Simulation summary

Task: estimate the LAK on r2SCAN geometries result for an In atom (bonded to 6 O; 3.92 Å from the defect) at an O vacancy (charge 0; the missing O was bonded to 3 In; nearest metals In at 1.7 Å, In at 1.8 Å, In at 2.1 Å, In at 3.5 Å and In at 3.8 Å) in amorphous indium-zinc oxide (5:1 In:Zn) (remark: such values missed their lab check, which had only other elements; a learned potential made the glass; it may ionize in a larger cell).
Answer: nuclear quadrupole interaction constant C_Q(¹¹⁵In) 184 MHz

Q: What does r²SCAN give for an In atom (bonded to 6 O; 2.72 Å from the defect) at interstitial H (charge -1; as a hydroxyl; nearest metals Zn at 2.3 Å, Zn at 2.4 Å, Zn at 2.7 Å, In at 2.7 Å and In at 3.0 Å) in amorphous indium-zinc oxide (2:1 In:Zn) (remark: such values missed their lab check, which had only other elements; a learned potential made the glass; it may ionize in a larger cell; metals trap two of the electrons, and in HSE06 such forms are almost never as stable as charge +1)?
A: The nuclear quadrupole interaction constant C_Q(¹¹⁵In) is 136 MHz and the η (EFG) is 0.63.